DFT results

bare α-Al2O3(0001), surface Al atom (bonded to 3 O, and to N of the adsorbate; 0.3 Å above the adsorbate-free surface's top heavy atom) beside intact adsorbed SiH2(NEt2)2, coverage 0.73 per nm²
functional: r²SCAN ΔSCF on r²SCAN+rVV10 geometries
remark: its lab check passed, but had no case like this; partly dissociated, with a bond stretched by over 18%; its calibration, in a metal, may not carry over
E_B(Al 2p3/2) (adsorbate-free surface E_vac = 0, calibrated to one experimental line): 77.81 eV